Task: estimate the DFT (PBEsol) result for a neutral magnesium vacancy defect (site 3 of 3) in CaMg₅Se₆ (C2/m, No. 12) (36-atom supercell, referenced to the pure elements).
Answer: energy of formation 4.52 eV

Q: What does r2SCAN+rVV10 give for a neutral platinum vacancy defect in HfPtTe₄ (P3̄m1, No. 164) (24-atom supercell, referenced to the pure elements)?
A: The energy of formation is 2.93 eV.

Task: estimate the DFT (PBEsol) result for Mn substituting for Ni in WNiAl2 (Fm-3m) (25% Mn).
Answer: a 6.025 Å, average distance from the impurity site to the 8 nearest atoms 2.643 Å and volume change per atom 0.981 %

Task: estimate the DFT (PBEsol) result for a neutral gallium antisite on the ruthenium site (14-fold site) in Zr₃Ru₄Ga (R3̄m, No. 166) (32-atom supercell, referenced to the pure elements).
Answer: energy of formation 0.35 eV

Q: What does SOGGA give for germanium substituting for gallium (next to 1 Ga, 1 S and 2 Te) in a sheet of ordered GaTe₀.₅S₀.₅ (site fraction 1/16) (remark: doubtful)?
A: The vacuum work function is 3.94 eV.

Q: What does PET-OMat-S (machine-learned potential) give for a neutral platinum antisite on the phosphorus site (4-fold site) in Ca₂MgPt₇P₃ (I4̄m2, No. 119) (26-atom supercell, referenced to the pure elements)?
A: The energy of formation is 2.32 eV.

Q: What does hybrid DFT (HSE06) give for nickel substituting for silver in chalcopyrite AgAlTe₂ (site fraction 1/8)?
A: The ΔE_sub is -0.03 eV.

Task: estimate the DFT (r2SCAN) result for Cu₂ZnSiS₂Te₂ (Fmm2, No. 42).
Answer: 50th-percentile optical transition energy 4.618 eV

Task: estimate the DFT (PBEsol) result for a neutral yttrium antisite on the magnesium site in Mg₃Y₃PtSi₂ (P6̄2m, No. 189) (27-atom host supercell).
Answer: mean density of states in a window of roughly ±0.4 eV centred on EF 0.410 states/eV per atom

Q: What does DFT (r2SCAN) give for SnGe2STe2 (Pm)?
A: The a is 7.531 Å, the unit-cell edge length b is 4.130 Å and the unit-cell parameter c is 11.03 Å.

Q: What does DFT-LDA give for lead substituting for boron (site 2 of 5) in MgB₇ (C2/m, No. 12) (site fraction 1/56) (remark: doubtful: it includes the strain energy of another functional's geometry)?
A: The ΔE_sub is 6.38 eV.

Task: estimate the DFT (PBEsol) result for ordered Mg₀.₅Cd₀.₅S₀.₅Se₀.₅ (Cm, No. 8).
Answer: hole effective mass (harmonic mean over directions) 0.426 m_0

Task: estimate the hybrid DFT (HSE06) result for the (010) surface plane of Pd₃Ge (Pnma, No. 62) (thickness t = 7.8 Å) (remark: doubtful: it includes the strain energy of another functional's geometry).
Answer: γ_surf 1.50 J m-2

Q: What does DFT (r2SCAN) give for the (001) surface plane of Mo₂VO₆ (P4₂/mnm, No. 136) (thickness t = 12.5 Å) (remark: doubtful: the cell's symmetry or starting geometry may have kept it from a lower structure)?
A: The net magnetization is 0.16 μB per atom.

Q: What does hybrid DFT (HSE06) give for the (110) surface plane of CoSn₄ (Ccce, No. 68) (thickness t = 5.4 Å)?
A: The calculated band gap is 0.00 eV.

Q: What does MACE-MPA-0 (machine-learned potential) give for cobalt substituting for nickel in MnFe₄Pt₃Ni₂ (C2/m, No. 12) (site fraction 1/6)?
A: The ΔE_sub is 0.19 eV.

Q: What does mBEEF give for the (100) surface plane of U₂Ru₂Sn (P4/mbm, No. 127) (thickness t = 3.7 Å)?
A: The mean density of states in a window of roughly ±0.2 eV centred on EF is 2.971 states/eV per atom.

Task: estimate the hybrid DFT (HSE06) result for the (001) surface plane of AlNbO₄ (P2/c, No. 13) (thickness t = 4.9 Å).
Answer: CBM depth below vacuum 3.70 eV

Task: estimate the MACE-MPA-0 (machine-learned potential) result for the (010) surface of TaNi4Ga (C2/m) (11.7 Å film).
Answer: γ_surf 2.29 J m-2

Q: What does DFT (PBEsol) give for niobium substituting for gadolinium in M-type GdTaO₄ (C2/c, No. 15) (site fraction 1/4)?
A: The a is 6.910 Å, the unit-cell edge length b is 10.83 Å, the unit-cell parameter c is 5.036 Å, the average distance from the impurity site to the 8 nearest atoms is 2.256 Å and the volume change per atom is -3.602 %.

Task: estimate the DFT (r2SCAN) result for the (100) surface of SrCuSF (P4/nmm) (5.8 Å film).
Answer: E_vac − E_VBM 3.39 eV

Q: What does DFT (r2SCAN) give for Cd5Hg7S10Se2 (Pm)?
A: The theoretical density is 6.398 g/cm³, the mean nearest-neighbour distance is 2.565 Å, the a is 7.286 Å, the unit-cell edge length b is 4.219 Å, the unit-cell parameter c is 20.78 Å and the angle β between the conventional lattice vectors a and c is 96.67 degrees.

Task: estimate the DFT (r2SCAN) result for a neutral arsenic vacancy defect (site 3 of 3) in La₂AgCu₃As₄ (P4̄m2, No. 115) (30-atom host supercell).
Answer: mean density of states in a window of roughly ±0.4 eV centred on EF 0.268 states/eV per atom

Q: What does DFT (r2SCAN) give for Pb substituting for In (6-fold site) in a sheet of In3Se4 (1 in 12)?
A: The ΔE_sub is 0.21 eV.

Q: What does BEEF-vdW give for copper substituting for iron in ScFe₄Ga (F4̄3m, No. 216) (site fraction 1/16) (remark: doubtful: it includes the strain energy of another functional's geometry)?
A: The ΔE_sub is 0.26 eV.

Task: estimate the hybrid DFT (HSE06) result for Rb₃HCl₂ (P3̄m1, No. 164).
Answer: calculated band gap 4.30 eV

Q: What does mBJ give for Y₂BiSbO₆ (R3, No. 146) (remark: doubtful)?
A: The hole effective mass (harmonic mean over directions) is 4.180 m_0.

Task: estimate the r2SCAN+rVV10 result for Ba3Ti4O9 (R-3m).
Answer: mean density of states in a window of roughly ±0.4 eV centred on EF 0.333 states/eV per atom, electron spin polarization in an energy window around EF 54.94 % and max. atomic spin moment ms 0.702 Bohr magnetons

Q: What does DFT (PBEsol) give for a (001) surface slab of Ba₂Sr₂Zn (with a thickness of about 13 Å, orientation given in the ordered crystal's own axes)?
A: The a is 4.096 Å, the mean nearest-neighbour distance is 3.704 Å and the separation of the outermost nuclei along the surface normal is 10.13 Å.

Q: What does DFT (PBEsol) give for bromine substituting for chlorine in La₅Sn₃Cl (P6₃/mcm, No. 193) (site fraction 1/4)?
A: The mean density of states in a window of roughly ±0.4 eV centred on EF is 0.851 states/eV per atom.

Q: What does hybrid DFT (HSE06) give for the (010) surface plane of ordered Mg₀.₂₅Cd₀.₂₅Zn₀.₅Se (Cm, No. 8) (thickness t = 8.2 Å)?
A: The calculated band gap is 2.87 eV.

Q: What does vdW-DF3-opt2 give for the (110) surface of Y5Cu4Al (P4/mmm) (9.7 Å film)?
A: The mean density of states in a window of roughly ±0.2 eV centred on EF is 0.861 states/eV per atom.